| formula | symmetry | system | method | average outward displacement of the defect's nearest neighbors [angstrom] | maximum change in position of a host atom [angstrom] |
|---|---|---|---|---|---|
| Li6GeMoO8 | P2 | neutral Mo-on-Li antisite (site 5 of 6), 32-atom cell | PBE | -0.058 | 0.265 |
| niobium indium carbide MAX phase | P63/mmc | neutral vacant Nb site, 32 atoms per supercell | PBE | 0.003 | 0.084 |
| KNi2In9 | P6/mmm | neutral In vacancy (next to 8 In and 2 Ni), 24-atom cell | PBEsol | -0.061 | 0.219 |
| Pt3PdGeSi3 | Pm | neutral Pt-on-Pd antisite defect, 32 atoms per supercell | PBEsol | 0.008 | 0.044 |
| Ga2NbSbO8 | Cm | neutral vacant Ga site (site 2 of 2), 36 atoms per supercell | PBEsol | 0.128 | 0.330 |
| WMo3N4 | P-6m2 | neutral vacant Mo site (site 2 of 2), 32 atoms per supercell | PBE | 0.003 | 0.103 |
| NbMoSe4 | P-3m1 | neutral vacant Se site (site 3 of 4), 36 atoms per supercell | PBE+D3(BJ) | 0.152 | 0.228 |
| In2GaAlO6 | P-6m2 | neutral Al-on-In antisite defect, 30 atoms per supercell | PBE | -0.194 | 0.197 |